Computed values

[scalar-relativistic MP2] Cr + Lu system (two neutral atoms in free space), lowest potential curve found, separated-atom asymptote set to zero (remark: not checked against measurements; less sure, as one determinant describes the pair poorly): E_int at R = 2 Å = 0.623 eV
[scalar-relativistic PBE0] Si + Nb system (two neutral atoms in free space), lowest potential curve found, separated-atom asymptote set to zero (remark: not checked against measurements): E_int at R = 0.2 Å = 10554.0 eV, E_int at R = 0.25 Å = 6471.0 eV, E_int at R = 0.3 Å = 4219.8 eV, E_int at R = 0.35 Å = 2911.1 eV, E_int at R = 0.4 Å = 2098.4 eV, E_int at R = 0.45 Å = 1533.8 eV
[scalar-relativistic CCSD(T)] an isolated pair of neutral F and Cs atoms, lowest electronic state found, relative to the separate atoms (remark: not checked against measurements): E_int at R = 1.1 Å = 46.37 eV, E_int at R = 1.2 Å = 27.44 eV, E_int at R = 1.3 Å = 15.93 eV, E_int at R = 1.4 Å = 8.759 eV, E_int at R = 1.5 Å = 4.107 eV, E_int at R = 1.6 Å = 0.968 eV
[scalar-relativistic Hartree-Fock] Cs + Pb system (two neutral atoms in free space), lowest potential curve found, separated-atom asymptote set to zero (remark: not checked against measurements): E_int at R = 0.4 Å = 9449.1 eV, E_int at R = 0.45 Å = 6658.4 eV, E_int at R = 0.5 Å = 4855.8 eV, E_int at R = 0.6 Å = 2730.7 eV, E_int at R = 0.7 Å = 1602.8 eV, E_int at R = 0.8 Å = 992.0 eV
[scalar-relativistic CCSD(T)] an isolated pair of neutral As and Rh atoms, lowest electronic state found, relative to the separate atoms (remark: not checked against measurements): E_int at R = 1 Å = 165.6 eV, E_int at R = 1.1 Å = 102.3 eV, E_int at R = 1.2 Å = 62.16 eV, E_int at R = 1.3 Å = 36.94 eV, E_int at R = 1.4 Å = 21.19 eV, E_int at R = 1.5 Å = 11.33 eV
[scalar-relativistic ωB97M-V] Li + As system (two neutral atoms in free space), lowest potential curve found, separated-atom asymptote set to zero (remark: not checked against measurements): E_int at R = 0.8 Å = 49.59 eV, E_int at R = 0.9 Å = 31.70 eV, E_int at R = 1 Å = 21.03 eV, E_int at R = 1.1 Å = 14.35 eV, E_int at R = 1.2 Å = 9.952 eV, E_int at R = 1.3 Å = 6.947 eV
[scalar-relativistic PBE0] an isolated pair of neutral Os and Au atoms, lowest electronic state found, relative to the separate atoms (remark: not checked against measurements): E_int at R = 0.45 Å = 7867.8 eV, E_int at R = 0.5 Å = 5480.3 eV, E_int at R = 0.6 Å = 2807.6 eV, E_int at R = 0.7 Å = 1553.8 eV, E_int at R = 0.8 Å = 896.3 eV, E_int at R = 0.9 Å = 532.1 eV
[scalar-relativistic Hartree-Fock] P + Re system (two neutral atoms in free space), lowest potential curve found, separated-atom asymptote set to zero (remark: not checked against measurements; lacks spin-orbit coupling, which matters here): E_int at R = 1.5 Å = 13.77 eV, E_int at R = 1.6 Å = 8.329 eV, E_int at R = 1.8 Å = 2.795 eV, E_int at R = 2 Å = 0.537 eV
[scalar-relativistic CCSD(T)] Cs + Lu system (two neutral atoms in free space), lowest potential curve found, separated-atom asymptote set to zero (remark: not checked against measurements): E_int at R = 1.2 Å = 137.9 eV, E_int at R = 1.3 Å = 95.71 eV, E_int at R = 1.4 Å = 66.73 eV, E_int at R = 1.5 Å = 46.78 eV, E_int at R = 1.6 Å = 33.36 eV, E_int at R = 1.8 Å = 17.36 eV
[scalar-relativistic CCSD(T)] Al + Cl system (two neutral atoms in free space), lowest potential curve found, separated-atom asymptote set to zero (remark: not checked against measurements): E_int at R = 1.5 Å = 2.683 eV, E_int at R = 1.6 Å = -0.585 eV, E_int at R = 1.8 Å = -3.911 eV
[scalar-relativistic ωB97M-V] K + Ru system (two neutral atoms in free space), lowest potential curve found, separated-atom asymptote set to zero (remark: not checked against measurements): E_int at R = 2 Å = 0.701 eV, E_int at R = 2.2 Å = -0.003 eV, E_int at R = 2.4 Å = -0.575 eV, E_int at R = 2.6 Å = -0.955 eV
[scalar-relativistic MP2] Ti + Os system (two neutral atoms in free space), lowest potential curve found, separated-atom asymptote set to zero (remark: not checked against measurements; lacks spin-orbit coupling, which matters here): E_int at R = 1 Å = 123.2 eV, E_int at R = 1.1 Å = 69.85 eV, E_int at R = 1.2 Å = 37.17 eV
[scalar-relativistic CCSD(T)] an isolated pair of neutral As and Ru atoms, lowest electronic state found, relative to the separate atoms (remark: not checked against measurements): E_int at R = 1 Å = 163.1 eV, E_int at R = 1.1 Å = 102.1 eV, E_int at R = 1.2 Å = 62.74 eV, E_int at R = 1.3 Å = 37.96 eV, E_int at R = 1.4 Å = 22.30 eV, E_int at R = 1.5 Å = 12.37 eV
[scalar-relativistic Hartree-Fock] an isolated pair of neutral Zn and Y atoms, lowest electronic state found, relative to the separate atoms (remark: not checked against measurements): E_int at R = 0.25 Å = 11828.3 eV, E_int at R = 0.3 Å = 7597.6 eV, E_int at R = 0.35 Å = 5092.8 eV, E_int at R = 0.4 Å = 3561.2 eV, E_int at R = 0.45 Å = 2535.6 eV, E_int at R = 0.5 Å = 1854.8 eV
[scalar-relativistic MP2] Ne + Cu system (two neutral atoms in free space), lowest potential curve found, separated-atom asymptote set to zero (remark: not checked against measurements): E_int at R = 0.15 Å = 9825.3 eV, E_int at R = 0.2 Å = 5588.8 eV, E_int at R = 0.25 Å = 3529.6 eV, E_int at R = 0.3 Å = 2374.9 eV, E_int at R = 0.35 Å = 1594.9 eV, E_int at R = 0.4 Å = 1095.7 eV
[scalar-relativistic PBE0] an isolated pair of neutral B and Ar atoms, lowest electronic state found, relative to the separate atoms (remark: not checked against measurements): E_int at R = 1.3 Å = 7.714 eV, E_int at R = 1.4 Å = 5.240 eV, E_int at R = 1.5 Å = 3.673 eV, E_int at R = 1.6 Å = 2.646 eV, E_int at R = 1.8 Å = 1.443 eV, E_int at R = 2 Å = 0.797 eV